Within LAK on r²SCAN geometries, an O atom (bonded to 3 Ga; 3.21 Å from the defect) at an O vacancy (charge 0; the missing O was bonded to 1 In, 1 Ga and 1 Zn; nearest metals Ga at 1.5 Å, In at 1.9 Å, Zn at 3.0 Å, Zn at 3.4 Å and Zn at 3.7 Å) in low-density non-crystalline InGaZnO$_{4}$ (mass density 5.24 g/cm³) (remark: such values missed their lab check; a learned potential made the glass) is found to have a ¹⁷O NMR quadrupolar coupling parameter C_Q of 4.20 MHz.

Within HSE06 on r²SCAN geometries, an O atom (bonded to 2 In and 1 Ga; to 3 In and 1 Ga without the defect; 3.48 Å from the defect) at an O vacancy (charge +2; the missing O was bonded to 2 In and 1 Ga; nearest metals In at 2.5 Å, In at 2.6 Å, Ga at 2.9 Å, Ga at 3.1 Å and In at 3.5 Å) in amorphous InGaO_x (In/Ga = 3/1) (remark: such values missed their lab check; a learned potential made the glass) is found to have a ¹⁷O NMR quadrupolar coupling parameter C_Q of 4.79 MHz.

Within HSE06 on r²SCAN geometries, an O atom (bonded to 2 In and 2 Ga; 3.56 Å from the defect) at interstitial H (charge +1; as a hydroxyl; nearest metals Ga at 2.5 Å, Zn at 2.7 Å, In at 2.8 Å, Ga at 3.4 Å and Ga at 3.4 Å) in amorphous mixed oxide of indium, gallium and zinc in the atomic proportions 1:3:2 (remark: such values missed their lab check; a learned potential made the glass) is found to have a ¹⁷O NMR quadrupolar coupling parameter C_Q of -2.46 MHz.

An O atom (bonded to 3 In and 1 Zn at 2.12 to 2.21 Å) in amorphous In-Ga-Zn oxide (In:Ga:Zn = 1:1:2) (defect-free, quenched sample 6) was studied in r²SCAN (remark: such values missed their lab check; a learned potential made the glass), where its ¹⁷O NMR quadrupolar coupling parameter C_Q equals 2.64 MHz and its EFG asymmetry parameter η equals 0.35.

An O atom (bonded to 4 In; 2.87 Å from the defect) at interstitial H (charge -1; as a hydroxyl; nearest metals Zn at 2.4 Å, In at 2.6 Å, In at 2.7 Å, In at 2.7 Å and In at 2.8 Å) in amorphous mixed oxide of indium, gallium and zinc in the atomic proportions 5:1:3 was studied in LAK on r²SCAN geometries (remark: such values missed their lab check; a learned potential made the glass; it may ionize in a larger cell; metals trap two of the electrons, and in HSE06 such forms are almost never as stable as charge +1), where its ¹⁷O NMR quadrupolar coupling parameter C_Q equals -2.63 MHz.

Within r²SCAN, an O atom (bonded to 3 In and 1 Ga; 3.49 Å from the defect) at an O vacancy (charge 0; the missing O was bonded to 2 In and 1 Ga; nearest metals Ga at 1.6 Å, In at 1.7 Å, In at 2.2 Å, Zn at 3.8 Å and In at 3.9 Å) in amorphous mixed oxide of indium, gallium and zinc in the atomic proportions 2:1:1 (remark: such values missed their lab check; a learned potential made the glass) is found to have a ¹⁷O NMR quadrupolar coupling parameter C_Q of 2.74 MHz and an EFG asymmetry parameter η of 0.49.

Within HSE06 on r²SCAN geometries, an O atom (bonded to 1 In, 1 Ga and 2 Zn; 3.21 Å from the defect) at an O vacancy (charge 0; the missing O was bonded to 1 In, 1 Ga and 2 Zn; nearest metals Ga at 1.5 Å, In at 2.0 Å, Zn at 2.1 Å, Zn at 2.8 Å and Zn at 2.9 Å) in amorphous In-Ga-Zn oxide (In:Ga:Zn = 5:1:6) (remark: such values missed their lab check; a learned potential made the glass) is found to have a ¹⁷O NMR quadrupolar coupling parameter C_Q of -3.00 MHz.

Within HSE06 on r²SCAN geometries, an O atom (bonded to 4 In; 3.11 Å from the defect) at an O vacancy holding one H (charge -1; as H on metal; the missing O was bonded to 3 In; nearest metals In at 2.1 Å, In at 2.4 Å, In at 2.5 Å, In at 3.2 Å and In at 3.6 Å) in amorphous In2O3 (remark: such values missed their lab check; a learned potential made the glass; it may ionize in a larger cell; metals trap two of the electrons, and in HSE06 such forms are almost never as stable as charge +1; includes a lasting rearrangement of the glass; the sign means little, as η is near 1) is found to have a ¹⁷O NMR quadrupolar coupling parameter C_Q of 1.69 MHz.

An O atom (bonded to 1 In, 1 Ga and 2 Zn at 1.85 to 2.32 Å) in amorphous mixed oxide of indium, gallium and zinc in the atomic proportions 4:1:1 (defect-free, melt-quenched sample 3) was studied in LAK on r²SCAN geometries (remark: such values missed their lab check; a learned potential made the glass), where its ¹⁷O NMR quadrupolar coupling parameter C_Q equals -3.06 MHz.

An O atom (bonded to 3 In and 1 Zn; 2.74 Å from the defect) at interstitial H (charge +1; as a hydroxyl; nearest metals In at 2.6 Å, In at 2.6 Å, Ga at 2.7 Å, In at 3.1 Å and Zn at 3.2 Å) in amorphous mixed oxide of indium, gallium and zinc in the atomic proportions 10:1:1 was studied in HSE06 on r²SCAN geometries (remark: such values missed their lab check; a learned potential made the glass), where its ¹⁷O NMR quadrupolar coupling parameter C_Q equals -2.08 MHz.

Within r²SCAN with semicore states, an O atom (bonded to 1 Ga and 2 Zn at 1.81 to 1.93 Å) in amorphous mixed oxide of indium, gallium and zinc in the atomic proportions 2:1:2 (defect-free, melt-quenched sample 2) (remark: such values missed their lab check; a learned potential made the glass) is found to have a ¹⁷O NMR quadrupolar coupling parameter C_Q of 4.60 MHz.

Within r²SCAN, an O atom (bonded to 4 Zn at 1.95 to 2.06 Å) in amorphous GaZnO_x (Ga/Zn = 1/5) (defect-free, melt-quenched sample 2) (remark: such values missed their lab check; a learned potential made the glass) is found to have a ¹⁷O NMR quadrupolar coupling parameter C_Q of 1.54 MHz and an EFG asymmetry parameter η of 0.41.

An O atom (bonded to 2 In, 1 Ga and 1 Zn at 1.83 to 2.39 Å) in amorphous mixed oxide of indium, gallium and zinc in the atomic proportions 2:2:1 (defect-free, melt-quenched sample 4) was studied in r²SCAN with semicore states (remark: such values missed their lab check; a learned potential made the glass), where its ¹⁷O NMR quadrupolar coupling parameter C_Q equals 4.50 MHz.

Within LAK on r²SCAN geometries, an O atom (neighbours Ga at 1.86 Å (which has 4 O), Zn at 2.01 Å (4 O), Zn at 2.01 Å (4 O), Zn at 2.18 Å (4 O); 2.73 Å from the defect) at an O vacancy (charge +2; the missing O was bonded to 4 Zn; nearest metals Zn at 2.1 Å, Zn at 2.4 Å, Zn at 2.5 Å, Zn at 2.9 Å and Ga at 3.0 Å) in amorphous GaZnO_x (Ga/Zn = 1/2) (remark: such values missed their lab check; a learned potential made the glass; includes a lasting rearrangement of the glass; the sign means little, as η is near 1) is found to have a ¹⁷O NMR quadrupolar coupling parameter C_Q of 2.62 MHz and an EFG asymmetry parameter η of 0.89.

Within r²SCAN, an O atom (bonded to 2 In and 2 Zn at 1.95 to 2.19 Å) in amorphous mixed oxide of indium, gallium and zinc in the atomic proportions 4:2:3 (defect-free, melt-quenched sample 1) (remark: such values missed their lab check; a learned potential made the glass) is found to have a ¹⁷O NMR quadrupolar coupling parameter C_Q of -2.25 MHz and an EFG asymmetry parameter η of 0.28.

Within r²SCAN with semicore states, an O atom (bonded to 3 In and 1 Zn at 1.91 to 2.23 Å) in amorphous InZnO_x (In/Zn = 5/1) (defect-free, melt-quenched sample 2) (remark: such values missed their lab check; a learned potential made the glass) is found to have a ¹⁷O NMR quadrupolar coupling parameter C_Q of -1.27 MHz.

An O atom (bonded to 3 In and 1 Zn; 3.19 Å from the defect) at interstitial H (charge +1; as a hydroxyl; nearest metals In at 2.4 Å, In at 2.8 Å, Zn at 2.8 Å, In at 2.8 Å and In at 2.9 Å) in amorphous mixed oxide of indium, gallium and zinc in the atomic proportions 3:1:1 was studied in HSE06 on r²SCAN geometries (remark: such values missed their lab check; a learned potential made the glass), where its ¹⁷O NMR quadrupolar coupling parameter C_Q equals -2.24 MHz.

An O atom (bonded to 1 In and 3 Zn at 1.91 to 2.09 Å) in amorphous InZnO_x (In/Zn = 1/2) (defect-free, melt-quenched sample 2) was studied in r²SCAN with semicore states (remark: such values missed their lab check; a learned potential made the glass), where its ¹⁷O NMR quadrupolar coupling parameter C_Q equals 2.38 MHz.

An O atom (bonded to 4 Zn; 3.50 Å from the defect) at interstitial H (charge -1; as a hydroxyl; nearest metals Zn at 2.2 Å, Zn at 2.3 Å, Zn at 2.4 Å, Zn at 2.6 Å and In at 2.8 Å) in amorphous In-Zn oxide (In:Zn = 1:3) was studied in r²SCAN (remark: such values missed their lab check; a learned potential made the glass; it may ionize in a larger cell; metals trap two of the electrons, and in HSE06 such forms are almost never as stable as charge +1), where its ¹⁷O NMR quadrupolar coupling parameter C_Q equals 5.15 MHz and its EFG asymmetry parameter η equals 0.10.

An O atom (neighbours Ga at 1.95 Å (which has 3 O), Ga at 1.97 Å (5 O), Ga at 2.00 Å (4 O), Ga at 2.10 Å (5 O); 2.22 Å from the defect) at an O vacancy (charge 0; the missing O was bonded to 3 Ga; nearest metals Ga at 1.6 Å, Ga at 1.6 Å, Ga at 1.9 Å, Ga at 3.4 Å and Ga at 3.5 Å) in Ga$_{2}$O$_{3}$ in the amorphous phase was studied in HSE06 on r²SCAN geometries (remark: such values missed their lab check; a learned potential made the glass), where its ¹⁷O NMR quadrupolar coupling parameter C_Q equals -3.40 MHz and its EFG asymmetry parameter η equals 0.40.

Within r²SCAN, an O atom (bonded to 1 Ga and 2 Zn; 2.62 Å from the defect) at interstitial H (charge -1; as H on metal; nearest metals Zn at 1.7 Å, In at 2.0 Å, Ga at 2.9 Å, Zn at 2.9 Å and Zn at 3.2 Å) in amorphous mixed oxide of indium, gallium and zinc in the atomic proportions 3:1:2 (remark: such values missed their lab check; a learned potential made the glass; usually not the lowest form at this charge) is found to have a ¹⁷O NMR quadrupolar coupling parameter C_Q of 5.08 MHz and an EFG asymmetry parameter η of 0.47.

An O atom (bonded to 1 Ga and 3 Zn; 3.48 Å from the defect) at interstitial H (charge +1; as a hydroxyl; nearest metals Zn at 2.3 Å, Ga at 2.5 Å, In at 2.7 Å, Zn at 2.8 Å and Ga at 3.0 Å) in amorphous mixed oxide of indium, gallium and zinc in the atomic proportions 1:2:1 was studied in r²SCAN (remark: such values missed their lab check; a learned potential made the glass; includes a lasting rearrangement of the glass), where its ¹⁷O NMR quadrupolar coupling parameter C_Q equals 1.39 MHz and its EFG asymmetry parameter η equals 0.60.

Within r²SCAN with semicore states, an O atom (bonded to 1 In and 2 Ga at 1.84 to 2.23 Å) in amorphous InGaO_x (In/Ga = 2/1) (defect-free, melt-quenched sample 2) (remark: such values missed their lab check; a learned potential made the glass) is found to have a ¹⁷O NMR quadrupolar coupling parameter C_Q of 6.04 MHz.

Within r²SCAN, an O atom (bonded to 1 In and 2 Ga at 1.87 to 2.15 Å) in amorphous mixed oxide of indium, gallium and zinc in the atomic proportions 1:4:1 (defect-free, melt-quenched sample 2) (remark: such values missed their lab check; a learned potential made the glass) is found to have a ¹⁷O NMR quadrupolar coupling parameter C_Q of 5.50 MHz and an EFG asymmetry parameter η of 0.61.